DFT results

BaZnO2 [P3121], -1% uniaxial strain along [0001] | r2SCAN | harmonic average of the effective mass of holes over crystal directions: 2.189 m_0 | strain energy: 0.480 meV/atom | stress along the uniaxial loading direction (positive for tension): -0.871 GPa
triclinic C₁₈H₁₂N₄ [P-1] | non-SCC DFTB+LJ (tight binding) (remark: doubtful) | harmonic average of the effective mass of holes over crystal directions: 4.689 m_0